Computed values

When rhombohedral NaYSe2 (R-3m) is calculated with PET-MAD-S 1.6 (machine-learned potential), the orientation-averaged phonon thermal conductivity at 300 K is 4.844 W m⁻¹ K⁻¹, the basal-plane (⊥ c) lattice thermal conductivity at T = 300 K is 6.272 W m⁻¹ K⁻¹, the phonon thermal conductivity along the c-axis at 300 K is 1.987 W m⁻¹ K⁻¹ and the mean κ_lat of the monoisotopic crystal at T = 300 K is 4.950 W m⁻¹ K⁻¹. We ran PBEsol on monoclinic AlTaO4 (P2/c) (remark: without LO-TO splitting) and found that its highest optical phonon frequency at Γ is 842 cm^-1.